Computed values

Within PBEsol, Ge2ZrTiO6 (I4mm) is found to have an a-axis length of 5.384 Å, a ρ of 4.785 g cm⁻³, an average nearest-neighbour interatomic distance of 1.945 Å, a distance from titanium to the closest atom in its first coordination shell of 1.710 Å and a longest Ti bond length in the first coordination shell of 1.710 Å. CdMg3F8 (No. 12) (with the lattice vectors of Mg3ZnF8) was studied in LAK, where its calculated electronic band gap equals 6.33 eV. Within r2SCAN+rVV10, Sn2Ge2SSe3 (No. 6) (-2% isotropic strain within the (001) plane) is found to have a V/N of 24.2 Å³/atom. Within PBEsol, MgAg2SiTe4 (Aem2) is found to have a V/N of 30.6 Å³/atom. Within PBE, V2CsP2 (No. 139) (remark: without LO-TO splitting) is found to have a highest phonon wavenumber at q = 0 (without LO–TO splitting) of 372 cm⁻¹. Within SevenNet-0 (machine-learned potential), CaMgGe (F-43m) is found to have a bulk modulus of 41 GPa. MnVC (No. 119) was studied in PET-OMat-S (machine-learned potential), where its bulk modulus equals 125 GPa. Within PET-OMat-S (machine-learned potential), Ag6HgCl8 (No. 225) (remark: without LO-TO splitting) is found to have a highest phonon wavenumber at q = 0 (without LO–TO splitting) of 201 cm⁻¹.